{"compound": "Ba2ZnBiP", "space_group": "P21/m", "method": "r2SCAN+rVV10", "shear modulus [GPa]": 17.8, "Young's modulus [GPa]": 45.1, "Poisson ratio": 0.27, "density [g/cm³]": 5.58, "hydrostatic bulk modulus [GPa]": 31.2, "universal anisotropy index": 0.67}
{"compound": "Zn9ZrHf2", "space_group": "No. 166", "method": "r2SCAN meta-GGA", "mean Bader basin volume (Hf) [Å³]": 16.4, "mean Bader basin volume (Zr) [Å³]": 17.2, "mean Bader basin volume (Zn) [Å³]": 15.3}